DFT results

Cu2InAlO4 in P-3m1 by SevenNet-0 (machine-learned potential) => average volume per atom 12.2 Å3/atom
Rh3Co7 in P3m1, -1% biaxial strain in the (0001) plane by PET-OMat-S (machine-learned potential) => average volume per atom 11.8 Å3/atom